When rhombohedral Th3N4 (space group R-3m) is calculated with HSE, the net spin moment is 0.00 μB/atom.

When orthorhombic SiSe (space group Pnma) is calculated with vdW-DF-cx, the net spin moment is 0.00 μB/atom.

When orthorhombic KGe2N3 (space group Cmc2_1) is calculated with HSE, the net spin moment is 0.00 μB/atom.

When rock-salt TiC (space group Fm-3m) is calculated with r²SCAN+rVV10, the net spin moment is 0.00 μB/atom.